DFT-HSE06 predicts that a Mn-for-Ti substitution in rutile TiO2 (charge 0, spin 3/2, about D2h symmetry, nucleus: Ti with 6 O at 1.93 to 1.99 Å, 2.93 Å from the atom with the most spin, mean of 2 alike) (remark: not checked against measurements) has a quadrupole coupling eQVzz/h of ⁴⁷Ti of -21.4 MHz and a field-gradient asymmetry η of 0.09.